First-principles data

Crystal; Space group; System; Theory; Remark; Result
barium calcium indium antimonide (Ba2CaIn2Sb4); C2/m, #12; -; r2SCAN meta-GGA; -; "lattice constant a 17.04 Å; lattice constant b 5.151 Å; lattice constant c 7.360 Å"
LaFeSi2; Cmcm; (100) surface, 6.2 Å film; BEEF-vdW; doubtful: it includes the strain energy of another functional's geometry; surface energy 1.60 J/m2